First-principles data

When HfFe6Ga6 (Immm) is calculated with r2SCAN+DMFT at 600 K with a fixed double counting, the sensitivity of the electrical resistivity to a factor-of-ten decrease in the assumed scattering rate is 7 % and the κe(600 K) from paramagnetic DMFT is 10.1 W m-1 K-1.
When TiFe7 (Im-3m) is calculated with r2SCAN+DMFT at 600 K with a fixed double counting, the sensitivity of the electrical resistivity to a factor-of-ten decrease in the assumed scattering rate is 10 %, the paramagnetic-state power factor at 600 K from dynamical mean-field theory is 0.2 μW/(cm K²) and the κe(600 K) from paramagnetic DMFT is 17.4 W m-1 K-1.